| Crystal | Symmetry | Case | Theory | Remark | Surface energy [J/m²] |
|---|---|---|---|---|---|
| TiNbCN | P3m1 | (11-20) face, 8.9 Å film | DFT (PBE) | doubtful: it includes the strain energy of another functional's geometry | 2.4 |
| CdSnPAs | R3m | (11-20) face, 8.5 Å film | PET-OMat-S (machine-learned potential) | - | 0.3 |
| PdAl2 | Fm-3m | (111) face, 6.9 Å film | AM05 | doubtful: it includes the strain energy of another functional's geometry | 1.3 |
| Sc5InN6 | C2/m | (100) face, 6.8 Å film | MACE-MPA-0+D3(BJ) (machine-learned potential) | - | 1.9 |